Calculated properties

Zr2CoCu (P4/mmm) / r²SCAN / imaginary part of the dielectric constant due to interband transitions at 0.5 eV: 45 / imaginary part of the dielectric constant due to interband transitions at 0.75 eV: 41 / imaginary part of the dielectric constant due to interband transitions at 1 eV: 30 / imaginary part of the dielectric constant due to interband transitions at 1.25 eV: 22 / imaginary part of the dielectric constant due to interband transitions at 1.5 eV: 16 / imaginary part of the dielectric constant due to interband transitions at 2 eV: 13